[r2SCAN] Sc2MgPd9 (P4/mmm): ε1 at 633 nm = 16, imaginary part of the dielectric constant at a wavelength of 633 nm = 19
[r2SCAN] Sr2Zn4InAl3 (P-4m2): ε1 at 633 nm = -1.2, imaginary part of the dielectric constant at a wavelength of 633 nm = 22